formula  symmetry  method  lowest zone-center optical phonon frequency (negative if imaginary) [1/cm]
ZrGeTe  P4/nmm  PBEsol  94.55